DFT results

ZrSe2O6 (No. 164) (-1.5% isotropic strain within the (0001) plane) was studied in r2SCAN+D3(BJ), where its strain component in the direction normal to (0001) equals 2.427 %.

Within MS-B86bl, Al2Ga4InN7 (No. 160) is found to have a calculated direct gap E_g,dir of 0.977 eV.

Within MACE-MPA-0 (machine-learned potential), In3AuPt (No. 10) is found to have a volume per atom of 21.9 Å³ per atom.

Within PBEsol+SOC, Pr2SeH4 (No. 166) is found to have a net spin moment of 0.56 μB per atom.

FeMoSrP2 (No. 119) was studied in r²SCAN, where its volume per atom equals 18.7 Å³ per atom.

SnSi4O9 (No. 5) was studied in r2SCAN0, where its calculated direct gap E_g,dir equals 5.435 eV.

Within r²SCAN, VSrO3 (No. 11) is found to have a net spin moment of 0.20 μB per atom.

Within HSE06, MgCd3Zn2S6 (P3m1) is found to have a volume per atom of 23.2 Å³ per atom.